TiMnRuAl (F-43m) was studied in WC, where its density of states within about 0.2 eV of the Fermi level equals 1.000 states/eV per atom, its mean Fermi velocity equals 1.721 10⁵ m/s, its spin polarisation near the Fermi level equals -92.64 % and its largest spin moment on one atom equals 1.986 μB. Within r2SCAN, the (11-20) surface plane of Al4PAsSb2 (P3m1) (film thickness 10.3 Å) is found to have an ionization energy of 5.19 eV.